Zr7Ni6B8 in P6/m, No. 175
functional: DFT (PBE)
lattice constant a: 9.233 Å
lattice constant c: 3.437 Å